Calculated properties

[r²SCAN] zinc telluride (ZnTe) (space group #216), under (111)[-1-12] shear, all other stress components relaxed: d_min(Zn–Te) at peak stress (neighbor pairs of the unstrained lattice) = 2.58 Å, longest Zn-Te distance at maximum stress among pairs that are neighbours in the undeformed lattice = 2.88 Å
[rev-vdW-DF2] C2H2 on the (100) surface of iridium: ΔE_ZPE upon adsorption = 0.08 eV, net Bader charge of the adsorbate = -0.33 e, work function shift on adsorption at 1 adsorbate per 1.19 nm² = -0.35 eV, wavenumber of the stiffest harmonic adsorbate mode = 2999 cm-1
[r2SCAN+rVV10] bare Cu(111), surface Cu atom (bonded to 9 Cu, and to Si and Br of the adsorbate; 0.1 Å above the adsorbate-free surface's top heavy atom) beside reacted SiH2Br2 (split into BrH2Si (on Cu) and Br (on Cu)), coverage 1.14 per nm² (remark: other products may be lower): shortest Cu–Cu bond length = 2.49 Å, longest Cu–Cu bond length = 2.60 Å, Cu–Si bond length to the adsorbate = 2.51 Å, Cu–Br bond length to the adsorbate = 2.79 Å
[r2SCAN on r2SCAN+rVV10 geometries] Ta(110) (clean surface), surface Ta atom (bonded to 10 Ta, and to O of the adsorbate; 0.1 Å above the adsorbate-free surface's top heavy atom; Ta-Ta 2.85 to 3.39 Å, Ta-adsorbate O 2.09 Å) beside intact adsorbed hexafluoroacetylacetone (enol), adsorbed at an areal density of 0.81/nm²: Q_Bader of Ta (ground state) = 0.41 e, Bader charge on core-ionised Ta, counting the hole's positive charge = -0.29 e
[PBE0-D3(BJ)/SMD//B3LYP-D4] F⁻ attack on the Si-Si bond of SiF3-SiF3 in aqueous solution (silicon cluster model), 3 additional explicit water molecules, 1 M etchant, associative mechanism (remark: this method missed its lab check): free energy of activation ΔG_act (25 °C, max. rise from reactants or any prior minimum) = 52.6 kJ/mol, lg(k/s⁻¹) per bond from Eyring theory at 25 °C and c(etchant) = 1 mol/L = 3.6
[DD-PBE0 on HSE06 geometries] w-AlN, (O(N)–Si(Al)) defect complex, spin-1/2 center with charge -1, near-Cs symmetry: sum of Al atomic spin populations = 0.42 electrons, sum of N atomic spin populations = 0.30 electrons, sum of O atomic spin populations = 0.02 electrons, sum of Si atomic spin populations = 0.26 electrons
[r²SCAN] amorphous InGaZnO4 quenched at 3 K/ps, Zn atom (bonded to 4 O; 3.30 Å from the defect) at an O vacancy with one H 3.4 Å away (charge -1; as H on metal; the missing O was bonded to 2 Ga and 2 Zn; the metals nearest to the vacant site are Zn at 1.3 Å, Zn at 1.6 Å, Ga at 2.3 Å, In at 2.8 Å and Ga at 3.2 Å) (remark: not checked against measurements; a learned potential made the glass; it may ionize in a larger cell; metals trap two of the electrons, and in HSE06 such forms are almost never as stable as charge +1; without the cell's charged background, about 0.2 eV higher per unit of positive charge; with the core hole its sign may differ): initial-state zinc 1s core-electron binding energy minus its mean value in the film without defects = -0.31 eV, defect-induced initial-state shift in the Zn 1s binding energy of the same atom = -0.62 eV
[r2SCAN ΔSCF on r2SCAN+rVV10 geometries] amine-functionalized monoclinic HfO2(001) bearing 3.8 bridging NH2 and 3.8 bridging OH groups per square nanometer, O atom (bonded to 2 H, and to Hf of the surface; donating an H bond to O) of intact adsorbed H2O, adsorbed at an areal density of 0.95/nm² (remark: not checked against measurements; the surface is metastable, as it has a lower form; at best metastable, as a reacted form is lower): O 1s core-level shift with respect to O bound to 2 H atoms in gaseous H2O = -1.27 eV, O 1s BE shift, initial-state part (reference: O bonded to 2 H in gas-phase H2O) = 1.09 eV, O 1s final-state shift (screening part only) vs. O bonded to 2 H in H2O(g) = -2.36 eV
[PBEsol ΔSCF on r2SCAN+rVV10 geometries] dehydrated amorphous SiO2 with strained, exposed Si sites and 1.4 free OH/nm², C atom (bonded to O and Co; one of 2 alike) of intact adsorbed CoCp(CO)2, adsorbed at an areal density of 0.69/nm² (remark: its lab check passed, but had no case like this; one small patch, and a learned potential made the glass; the surface is metastable, as it has a lower form; at best metastable, as a reacted form is lower; less sure, as electrons probably drifted into a level that the hole pulls down): EB(C 1s) (adsorbate-free surface E_vac = 0, calibrated to one experimental line) = 293.93 eV
[transition-state theory with Eckart tunneling on ωB97M-V//ωB97X-D3(BJ)] gas-phase reaction MoF5 + H2O2 → Mo(OOH)F4 + HF (remark: this method missed its lab check on rates): log10 of the per-collision reaction probability at 100 °C in the high-pressure limit = -5.7, log10 of the per-collision reaction probability at 200 °C in the high-pressure limit = -5.6, log10 of the per-collision reaction probability at 300 °C in the high-pressure limit = -5.6, log10 of the per-collision reaction probability at 400 °C in the high-pressure limit = -5.5
[LDA on rescaled PBEsol geometries] W (space group #229), (211) surface, assuming the surface does not reconstruct (remark: not checked against measurements): workfunction = 4.61 eV [experiment: work function = 4.5 eV ((211) face, photoelectric)]
[r²SCAN] amorphous gallium-zinc oxide (1:2 Ga:Zn), O atom (bonded to 4 Zn; 3.09 Å from the defect) at an O vacancy (charge +2; the missing O was bonded to 1 Ga and 2 Zn; nearest metals Zn at 1.9 Å, Ga at 2.2 Å, Zn at 2.6 Å, Ga at 3.2 Å and Ga at 3.9 Å) (remark: not checked against measurements; a learned potential made the glass; includes a lasting rearrangement of the glass; without the cell's charged background, about 0.2 eV higher per unit of positive charge; with the core hole its sign may differ): initial-state oxygen 1s core-electron binding energy minus its mean value in the film without defects = -0.76 eV, defect-induced initial-state shift in the O 1s binding energy of the same atom = 0.15 eV
[CCSD(T)//ωB97X-D3(BJ)] gas-phase ion-pair formation e⁻ + ScCl2(NMe2) → ScCl(NMe2)⁺ + Cl⁻ + e⁻ (remark: not checked against measurements): 0 K thermochemical threshold energy = 7.95 eV
[DD-r2SCAN] diamond cubic Si, (Au(Si)–H(i)) defect complex, lowest-energy configuration for each charge state (remark: the spin is unsure): acceptor level (1-/0) above Ev = 0.63 eV, rate of change with pressure of ET − EV for the (0/-1) level = -8 meV/GPa, pressure coefficient of the (0/-1) transition level relative to the conduction band, as depth below the CBM = -9 meV/GPa
[a collision-limit estimate on ωB97M(2)//PBE0-D3(BJ) with Lindemann falloff] the gas-phase reaction CH3CH2NH2 → CH2NH2 + CH3 (remark: not checked against measurements): upper-limit log10 k (k in s⁻¹) at 300 °C with 100 Pa of N2 as bath gas = -13.1
[HSE06] wurtzite GaN, (Fe(Ga)–P(N)) defect complex, charge -1, spin 2, about Cs symmetry, nucleus: Ga with 4 N at 1.91 to 1.96 Å, 3.14 Å from the atom with the most spin, mean of 2 alike (remark: the isotropic part lacks core polarization): ⁶⁹Ga A-tensor eigenvalue of least magnitude = 12.5 MHz, ⁶⁹Ga A-tensor eigenvalue of intermediate magnitude = 13.2 MHz, ⁶⁹Ga A-tensor eigenvalue of largest magnitude = 15.3 MHz
[DD-PBE0 on HSE06 geometries] cubic GaAs, (Te(As)–Va(Ga)) defect complex, charge 0, spin 1, about C3v symmetry, nucleus: As with 3 Ga at 2.44 to 2.46 Å, with the most spin, mean of 3 alike (remark: the ground state is unsure; probably depends on the cell's size): ∫(ρ↑ − ρ↓) dV over the atom's Voronoi cell = 0.301 electrons
[HSE06 on r2SCAN geometries] amorphous gallium-zinc oxide (1:1 Ga:Zn), O atom (bonded to 2 Ga and 1 Zn; 2.46 Å from the defect) at interstitial H (charge -1; as H on metal; nearest metals Zn at 1.6 Å, Ga at 1.8 Å, Zn at 2.4 Å, Ga at 3.0 Å and Zn at 3.1 Å) (remark: such values missed their lab check; a learned potential made the glass; usually not the lowest form at this charge): C_Q (e²qQ/h) of ¹⁷O = 5.36 MHz
[RPBE//r2SCAN+rVV10] 6-fold site of α-AlF3(01-12), ligand transfer F* + AlCl(CH3)2 → Cl* + AlF(CH3)2, which hands Cl to a top Al atom (originally bonded to 6 F; already with 1 Cl in place of as many F), cell area 1.92 nm² (remark: not checked against measurements): initial-state adsorption energy E_ads (negative values indicate binding) = -0.96 eV
[PBEsol] Fe adatom at a close-packed Ag(100) step (remark: the same calculation in r2SCAN+rVV10 missed its lab check on metal adatoms; the adatom is metastable, as it's lower once it enters or rearranges the surface): energy change on adsorbing a free atom at the step's foot (negative if bound) = -3.389 eV
[r2SCAN-D4/SMD//B3LYP-D4 with no outer waters and a literature proton hydration energy] conversion of [Zr(H3SiO4)2(OH)2(H2O)3] to [Zr(H3SiO4)2(OH)3(H2O)]⁻ in water by H⁺ dissociation coupled with H2O elimination, ligand, in any protonation state: silicate (remark: the same calculation in ωB97M-V/SMD missed its lab check; the method's mean absolute error on like measurements is 4.0 log units): negative base-10 logarithm of the acid dissociation constant at 25 °C = 4.5
[HISS] N on As's site with added H near the interface of Al2O3 on As-terminated In0.5Ga0.5As(001), in the In0.5Ga0.5As, 3.8 Å away from interface 1 with Al2O3, top (001) face, arsenic termination (remark: one site in one model; a metastable level in HSE06; the same calculation in HSE06 missed its lab check): (+1/0) charge transition level above the VBM of In0.5Ga0.5As = 0.84 eV
[DD-r2SCAN] ordered Hf0.5Zr0.5O2 (space group #7), Au(Hf), μ_tot(q = -2) = 1 μB, μ_tot(q = -3) = 0 μB (remark: it has rearranged away from the named sites; one vibration describes it poorly; the host also self-traps holes; such values missed their lab check): emission linewidth at 0 K for hole capture by the -3 charge state = 0.39 eV
[HSE06 on r2SCAN+rVV10 geometries] zinc-doped zinc blende BeO, 50 at.% on the cation sublattice, 0 GPa, Be24Zn24O48 quasirandom supercell, single configuration (remark: not checked against measurements): energy difference from the wurtzite phase, E − E_wurtzite = 16.5 meV per formula unit